Simulation summary

crystal & system & theory & remark & result \\
\hline
an O vacancy with added S near the interface of amorphous Al2O3 on amorphous InGaZnO4 & 6.4 Å into the amorphous InGaZnO4 from interface 1 & HISS & one site in one model; one charge is only metastable; the glass itself may hold the carrier; its depth differs with its charge; the same calculation in HSE06 missed its lab check & E$_t$ − E$_v$ (+2/+1), a-InGaZnO$_4$ 3.76 eV \\
an O vacancy near the interface of amorphous HfO2 on amorphous InGaZnO4 & 0.0 Å into the amorphous HfO2 from interface 1, at a site bonded to 2 Hf + 1 In + 1 Zn & HSE & one site in one model; one charge is only metastable; includes a wider rearrangement of the stack; not converged with the cell's size; a lower structure may be missing; this method missed its lab check & E$_t$ − E$_v$ (+2/+1), a-InGaZnO$_4$ 4.13 eV; thermodynamic transition level (+2/+1), energy below the conduction band minimum of amorphous InGaZnO$_4$ -1.51 eV; E$_t$ − E$_v$ (+2/+1), a-HfO$_2$ 3.87 eV; thermodynamic transition level (+2/+1), energy below the conduction band minimum of amorphous HfO$_2$ 1.69 eV; E$_t$ − E$_v$ (+2/0), a-InGaZnO$_4$ 3.41 eV; thermodynamic transition level (+2/0), energy below the conduction band minimum of amorphous InGaZnO$_4$ -0.79 eV \\